crystal & system & method & remark & result \\
\hline
amorphous In-Ga-Zn oxide (In:Ga:Zn = 1:1:4) & In atom (neighbours O at 2.09, 2.11, 2.24, 2.34 and 2.49 Å; nearest metal Zn at 2.94 Å; 1.93 Å from the defect) with the most spin in its sphere at an O vacancy (charge +1; the missing O was bonded to 1 In, 1 Ga and 1 Zn; nearest metals In at 1.9 Å, Zn at 2.2 Å, Ga at 2.8 Å, Zn at 3.1 Å and Zn at 3.3 Å) & r²SCAN & a learned potential made the glass; it may ionize in a larger cell; this form is never the stable one in HSE06 & net s spin on the atom (in its PAW sphere) 0.123 electrons; net p spin on the atom (in its PAW sphere) 0.052 electrons; net d spin on the atom (in its PAW sphere) 0.004 electrons \\
low-density non-crystalline InGaZnO$_4$ (mass density 5.24 g/cm³) & In atom (neighbours O at 2.10, 2.14, 2.16, 2.21, 2.32 and 2.33 Å; nearest metal In at 3.09 Å; 4.49 Å from the defect) at an O vacancy holding two H (charge +1; as two H on metals; the missing O was bonded to 2 In and 2 Zn; nearest metals In at 2.0 Å, In at 2.2 Å, Zn at 2.2 Å, Zn at 2.3 Å and Ga at 3.4 Å) & r²SCAN & a learned potential made the glass; this form is never the stable one in HSE06 & net s spin on the atom (in its PAW sphere) -0.002 electrons; net p spin on the atom (in its PAW sphere) 0.001 electrons; net d spin on the atom (in its PAW sphere) 0.004 electrons \\
gallium zinc oxide (amorphous, 2 Ga per 1 Zn) & O atom (neighbours Ga at 1.84 Å (which has 4 O), Ga at 1.84 Å (3 O), Zn at 2.24 Å (6 O); 3.64 Å from the defect) at an O vacancy (charge +1; the missing O was bonded to 2 Ga and 1 Zn; nearest metals Zn at 1.9 Å, Ga at 2.1 Å, Ga at 2.3 Å, Ga at 3.5 Å and Zn at 3.8 Å) & r²SCAN & a learned potential made the glass; this form is never the stable one in HSE06 & net s spin on the atom (in its PAW sphere) 0.003 electrons; net p spin on the atom (in its PAW sphere) 0.058 electrons \\
amorphous Ga2O3 & Ga atom (neighbours O at 1.81, 1.83, 1.90 and 1.90 Å; nearest metal Ga at 3.02 Å; 4.14 Å from the defect) at interstitial H (charge 0; as H on metal; nearest metals Ga at 1.8 Å, Ga at 1.9 Å, Ga at 2.4 Å, Ga at 2.9 Å and Ga at 3.0 Å) & HSE06 on r²SCAN geometries & a learned potential made the glass; the structure isn't a minimum in HSE06; this form is never the stable one in HSE06 & net s spin on the atom (in its PAW sphere) 0.001 electrons; net p spin on the atom (in its PAW sphere) 0.003 electrons; net d spin on the atom (in its PAW sphere) 0.001 electrons \\
amorphous In-Ga-Zn-O (In:Ga:Zn = 2:3:1) & Zn atom (neighbours O at 1.99, 2.01, 2.03 and 2.18 Å; nearest metal Ga at 3.15 Å; 2.03 Å from the defect) at an O vacancy (charge +1; the missing O was bonded to 2 Ga and 1 Zn; nearest metals Ga at 1.8 Å, Zn at 2.0 Å, In at 2.5 Å, Ga at 3.0 Å and Zn at 3.2 Å) & LAK on r²SCAN geometries & a learned potential made the glass; it may ionize in a larger cell; this form is never the stable one in HSE06 & net s spin on the atom (in its PAW sphere) 0.014 electrons; net p spin on the atom (in its PAW sphere) 0.013 electrons; net d spin on the atom (in its PAW sphere) 0.009 electrons \\
amorphous In-Ga-Zn oxide (In:Ga:Zn = 2:1:1) & In atom (neighbours O at 2.07, 2.09, 2.19, 2.27 and 2.32 Å; nearest metal Ga at 2.97 Å; 2.39 Å from the defect) at an O vacancy holding one H (charge 0; as H on metal; the missing O was bonded to 3 In and 1 Zn; nearest metals In at 1.8 Å, Zn at 2.1 Å, In at 2.2 Å, In at 2.4 Å and Ga at 3.3 Å) & LAK on r²SCAN geometries & a learned potential made the glass; it may ionize in a larger cell; this form is never the stable one in HSE06 & net s spin on the atom (in its PAW sphere) 0.065 electrons; net p spin on the atom (in its PAW sphere) 0.052 electrons; net d spin on the atom (in its PAW sphere) 0.010 electrons \\
amorphous In-Ga-Zn oxide (In:Ga:Zn = 1:2:1) & In atom (neighbours O at 2.10, 2.12, 2.15, 2.17, 2.20 and 2.37 Å; nearest metal Zn at 2.89 Å; 5.36 Å from the defect) at an O vacancy holding one H (charge 0; as H on metal; the missing O was bonded to 2 In and 1 Ga; nearest metals Zn at 1.7 Å, Ga at 1.9 Å, In at 2.4 Å, In at 2.5 Å and In at 3.8 Å) & LAK on r²SCAN geometries & a learned potential made the glass; it may ionize in a larger cell; this form is never the stable one in HSE06 & net s spin on the atom (in its PAW sphere) 0.006 electrons; net p spin on the atom (in its PAW sphere) 0.003 electrons; net d spin on the atom (in its PAW sphere) 0.001 electrons \\
gallium zinc oxide (amorphous, 1 Ga per 5 Zn) & H atom (neighbours Zn at 1.60 Å (which has 3 O), Zn at 1.86 Å (4 O); nearest O at 2.54 and 2.59 Å) at an O vacancy holding one H (charge 0; as H on metal; the missing O was bonded to 4 Zn; nearest metals Zn at 1.9 Å, Zn at 1.9 Å, Zn at 1.9 Å, Zn at 2.7 Å and Zn at 2.9 Å) & LAK on r²SCAN geometries & a learned potential made the glass; it may ionize in a larger cell; this form is never the stable one in HSE06 & net s spin on the atom (in its PAW sphere) 0.021 electrons \\
amorphous In-Zn oxide (In:Zn = 1:1) & H atom (neighbours Zn at 1.72 Å (which has 4 O), Zn at 1.78 Å (4 O), In at 2.43 Å (5 O); nearest O at 2.49 and 2.52 Å) at interstitial H (charge 0; as H on metal; nearest metals Zn at 1.7 Å, Zn at 1.8 Å, In at 2.4 Å, Zn at 3.2 Å and In at 3.3 Å) & HSE06 on r²SCAN geometries & a learned potential made the glass; the structure isn't a minimum in HSE06; this form is never the stable one in HSE06 & net s spin on the atom (in its PAW sphere) 0.161 electrons \\
indium zinc oxide (amorphous, 1 In per 2 Zn) & In atom (neighbours O at 2.08, 2.10, 2.14, 2.20 and 2.25 Å; nearest metal Zn at 3.11 Å; 5.16 Å from the defect) at an O vacancy (charge +1; the missing O was bonded to 2 In and 2 Zn; nearest metals In at 1.7 Å, Zn at 2.2 Å, Zn at 2.5 Å, In at 2.6 Å and Zn at 2.9 Å) & LAK on r²SCAN geometries & a learned potential made the glass; it may ionize in a larger cell; this form is never the stable one in HSE06 & net s spin on the atom (in its PAW sphere) 0.001 electrons; net p spin on the atom (in its PAW sphere) 0.000 electrons; net d spin on the atom (in its PAW sphere) 0.000 electrons \\
amorphous In-Ga-Zn-O (In:Ga:Zn = 5:1:3) & In atom (neighbours O at 2.05, 2.06, 2.18, 2.18 and 2.21 Å; nearest metal In at 2.98 Å; 5.21 Å from the defect) at an O vacancy (charge +1; the missing O was bonded to 2 In and 2 Zn; nearest metals Zn at 1.7 Å, In at 2.1 Å, In at 2.2 Å, Zn at 2.9 Å and Zn at 3.4 Å) & HSE06 on r²SCAN geometries & a learned potential made the glass; the structure isn't a minimum in HSE06; it may ionize in a larger cell; this form is never the stable one in HSE06 & net s spin on the atom (in its PAW sphere) 0.004 electrons; net p spin on the atom (in its PAW sphere) 0.003 electrons; net d spin on the atom (in its PAW sphere) 0.001 electrons \\
amorphous In-Zn oxide (In:Zn = 1:5) & Zn atom (neighbours O at 1.97, 1.99 and 2.01 Å; H at 1.67 Å; nearest metal Zn at 3.00 Å; 1.67 Å from the defect) at interstitial H (charge 0; as H on metal; nearest metals Zn at 1.7 Å, Zn at 1.7 Å, In at 2.8 Å, Zn at 3.0 Å and In at 3.0 Å) & r²SCAN & a learned potential made the glass; the structure isn't a minimum in HSE06; this form is never the stable one in HSE06 & net s spin on the atom (in its PAW sphere) -0.004 electrons; net p spin on the atom (in its PAW sphere) 0.007 electrons; net d spin on the atom (in its PAW sphere) 0.025 electrons \\
amorphous In-Ga-Zn-O (In:Ga:Zn = 1:3:6) & Zn atom (neighbours O at 1.91, 1.94 and 1.95 Å; nearest metal Ga at 3.03 Å; 2.52 Å from the defect) at an O vacancy holding one H (charge 0; as H on metal; the missing O was bonded to 1 In and 2 Zn; nearest metals Zn at 1.8 Å, In at 2.2 Å, Zn at 2.5 Å, Zn at 2.8 Å and Zn at 3.0 Å) & LAK on r²SCAN geometries & a learned potential made the glass; it may ionize in a larger cell; this form is never the stable one in HSE06 & net s spin on the atom (in its PAW sphere) 0.025 electrons; net p spin on the atom (in its PAW sphere) 0.027 electrons; net d spin on the atom (in its PAW sphere) 0.009 electrons \\
amorphous In-Ga-Zn-O (In:Ga:Zn = 1:1:2) & Ga atom (neighbours O at 1.83, 1.84 and 1.97 Å; H at 1.61 Å; nearest metal Zn at 2.93 Å; 1.61 Å from the defect) at an O vacancy holding one H (charge 0; as H on metal; the missing O was bonded to 1 In, 1 Ga and 2 Zn; nearest metals Ga at 1.8 Å, Zn at 2.3 Å, In at 2.5 Å, Zn at 2.5 Å and Ga at 3.4 Å) & r²SCAN & a learned potential made the glass; this form is never the stable one in HSE06 & net s spin on the atom (in its PAW sphere) 0.018 electrons; net p spin on the atom (in its PAW sphere) 0.025 electrons; net d spin on the atom (in its PAW sphere) 0.003 electrons \\
amorphous In-Ga-Zn-O (In:Ga:Zn = 1:3:2) & Zn atom (neighbours O at 2.02, 2.07, 2.12, 2.12 and 2.15 Å; nearest metal Zn at 3.02 Å; 4.41 Å from the defect) at interstitial H (charge 0; as H on metal; nearest metals Zn at 1.6 Å, Ga at 2.5 Å, Zn at 2.8 Å, Ga at 3.0 Å and In at 3.2 Å) & HSE06 on r²SCAN geometries & a learned potential made the glass; the structure isn't a minimum in HSE06; this form is never the stable one in HSE06 & net s spin on the atom (in its PAW sphere) -0.001 electrons; net p spin on the atom (in its PAW sphere) 0.000 electrons; net d spin on the atom (in its PAW sphere) 0.002 electrons \\
amorphous In-Ga-Zn oxide (In:Ga:Zn = 5:1:6) & Zn atom (neighbours O at 1.99, 1.99, 2.00 and 2.05 Å; H at 1.96 Å; nearest metal Ga at 2.77 Å; 1.96 Å from the defect) at an O vacancy holding two H (charge +1; as two H on metals; the missing O was bonded to 4 Zn; nearest metals Zn at 1.8 Å, Zn at 1.9 Å, Zn at 1.9 Å, Zn at 2.1 Å and Ga at 3.5 Å) & r²SCAN & a learned potential made the glass; the structure isn't a minimum in HSE06; this form is never the stable one in HSE06 & net s spin on the atom (in its PAW sphere) -0.002 electrons; net p spin on the atom (in its PAW sphere) 0.002 electrons; net d spin on the atom (in its PAW sphere) 0.023 electrons \\